adsorbate-free W(110), surface W atom (bonded to 10 W, and to C of the adsorbate; level with the adsorbate-free surface's top heavy atom) beside the adsorbed product of the step SiMe3* → SiMe2* + Me* (earlier: SiMe3(NMe2) dissociates at its bond to NMe2), surface coverage 0.88 nm⁻²
functional: r2SCAN ΔSCF on r2SCAN+rVV10 geometries
remark: its lab check passed, but had no case like this; the product may have lower forms
binding energy of the W 4f7/2 photoemission line (zero at the Fermi level, calibrated using one measured line): 31.19 eV
W 4f7/2 binding energy shift relative to the substrate peak: -0.20 eV
W 4f7/2 CLS in the initial-state approximation, relative to the substrate peak: -0.10 eV
ΔBE_final(W 4f7/2) vs. substrate peak: -0.10 eV